Calculated properties

Within GGA-PBEsol, a 2D form of Sn2Ge2S4TeSe3 (+0.8% in-plane biaxial strain) (remark: doubtful: the k-mesh, or the interpolation on it, may be too coarse) is found to have a shortest distance from Ge to its first shell of neighbours of 2.482 Å.